First-principles data

According to r²SCAN-L, InGa2BAs4 in R3m, no. 160 has a density of states within about 0.2 eV of the Fermi level of 0.034 states/eV per atom.
According to HISS, A15 V3Ge in Pm-3n, no. 223 (+2.4% uniaxial strain along [110]) has a density of states within about 0.2 eV of the Fermi level of 0.588 states/eV per atom, an energy relative to the unstrained cell of 0.559 meV/atom and a uniaxial stress, positive in tension of 2.028 GPa.
According to r²SCAN+rVV10, HfTi2Au2NiAl3 in Amm2 has a density of states within about 0.2 eV of the Fermi level of 0.439 states/eV per atom.
At the PBEsol level, NbTi3C2N2 in I4/mmm, no. 139 (on the lattice of HfTi3C2N2) shows a density of states within about 0.2 eV of the Fermi level of 0.359 states/eV per atom.
According to vdW-DF3-opt1, TiPdAl in P63/mmc, no. 194 has a density of states within about 0.2 eV of the Fermi level of 0.718 states/eV per atom.
At the r²SCAN+SOC level, Pt2Si in I4/mmm shows a density of states within about 0.2 eV of the Fermi level of 0.257 states/eV per atom and a mean Fermi velocity of 9.717 10⁵ m/s.
According to PBEsol, SnSi3 in P-6m2 has a density of states within about 0.2 eV of the Fermi level of 0.123 states/eV per atom.
At the r2SCAN level, ordered Sb2S0.5Se2.5 in C2/m, no. 12 shows a density of states within about 0.2 eV of the Fermi level of 0.101 states/eV per atom.
According to r2SCAN, ordered Hf0.5Zr1.5Cu in P4mm, no. 99 (on the lattice of HfZr3Au2) has a density of states within about 0.2 eV of the Fermi level of 0.571 states/eV per atom.
According to optB88-vdW, Nb3Co2Cu in P-3m1 (+2% uniaxial strain along [11-20]) has a density of states within about 0.2 eV of the Fermi level of 0.917 states/eV per atom, an energy relative to the unstrained cell of 3.392 meV/atom and a uniaxial stress, positive in tension of 3.635 GPa.
At the TM level, ZrGaGe2 in I4/mmm shows a density of states within about 0.2 eV of the Fermi level of 0.576 states/eV per atom and a mean Fermi velocity of 4.718 10⁵ m/s.
According to rev-vdW-DF2, ordered Si0.5Ge0.1Sn0.4 in R3m, no. 160 (at 1 GPa) has a density of states within about 0.2 eV of the Fermi level of 0.029 states/eV per atom.
At the HSE12s level, PtAg3 in P4/mmm, no. 123 shows a density of states within about 0.2 eV of the Fermi level of 0.266 states/eV per atom and a mean Fermi velocity of 12.14 10⁵ m/s.
According to PBEsol, ScMg6Y in P4/mmm has a density of states within about 0.2 eV of the Fermi level of 0.944 states/eV per atom.
At the mTASK level, ZrAuIn in P63/mmc, no. 194 shows a density of states within about 0.2 eV of the Fermi level of 0.277 states/eV per atom.
At the HSEsol level, PtTe2 in P-3m1, no. 164 shows a density of states within about 0.2 eV of the Fermi level of 0.310 states/eV per atom and a mean Fermi velocity of 5.729 10⁵ m/s.
At the AM05 level, W in Pm-3n (-0.75% biaxial strain in the (001) plane) shows a density of states within about 0.2 eV of the Fermi level of 0.301 states/eV per atom, an energy relative to the unstrained cell of 4.200 meV/atom and a mean in-plane stress, positive in tension of -5.706 GPa.
According to r²SCAN+SOC, Cd3Pt4In in I4/mmm, no. 139 has a density of states within about 0.2 eV of the Fermi level of 0.252 states/eV per atom.
According to N12, YRuCu in Imma (+2% biaxial strain in the (001) plane, other dimensions held) has a density of states within about 0.2 eV of the Fermi level of 0.705 states/eV per atom.
According to r²SCAN+SOC, La3Cd2 in I4/mmm, no. 139 has a density of states within about 0.2 eV of the Fermi level of 1.267 states/eV per atom.
According to r²SCAN+SOC, GeSi6C in R3m, no. 160 (+1.6% uniaxial strain along [1-100]) has a density of states within about 0.2 eV of the Fermi level of 0.036 states/eV per atom.
According to LDA, GaBAsSb in Pmm2 (at 1.5 GPa) has a density of states within about 0.2 eV of the Fermi level of 0.047 states/eV per atom.
According to AM05, eta-AuSn4 in Ccce, no. 68 (-0.8% biaxial strain in the (010) plane) has a density of states within about 0.2 eV of the Fermi level of 0.439 states/eV per atom, an energy relative to the unstrained cell of 0.871 meV/atom and a mean in-plane stress, positive in tension of -0.602 GPa.
According to r²SCAN+rVV10, VH in Cccm, no. 66 has a density of states within about 0.2 eV of the Fermi level of 0.296 states/eV per atom and a mean Fermi velocity of 4.545 10⁵ m/s.
According to TM, ordered Sn0.25Si0.25Ge0.5 in R3m, no. 160 (at 1 GPa) has a density of states within about 0.2 eV of the Fermi level of 0.066 states/eV per atom.
At the HSEsol level, NbTaSi2C4 in P3m1, no. 156 shows a density of states within about 0.2 eV of the Fermi level of 0.269 states/eV per atom.
At the HSEsol+SOC level, Ca2Au2PSb in P3m1 (at 3 GPa) shows a density of states within about 0.2 eV of the Fermi level of 0.015 states/eV per atom.
At the r2SCAN level, HfTi2Ru3 in P4/mmm shows a density of states within about 0.2 eV of the Fermi level of 0.217 states/eV per atom.
According to MS-B86bl, SrCoSi in P4/nmm, no. 129 has a density of states within about 0.2 eV of the Fermi level of 0.539 states/eV per atom.
At the HSE06 level, LaIrGa5 in P4/mmm (on the lattice of LaCoGa5) shows a density of states within about 0.2 eV of the Fermi level of 0.250 states/eV per atom.
At the optB88-vdW level, HfAuAg2 in I4/mmm, no. 139 shows a density of states within about 0.2 eV of the Fermi level of 0.553 states/eV per atom and a mean Fermi velocity of 4.603 10⁵ m/s.
At the PBEsol level, AuZn4 in Immm, no. 71 (on the lattice of AuAg4) shows a density of states within about 0.2 eV of the Fermi level of 0.329 states/eV per atom.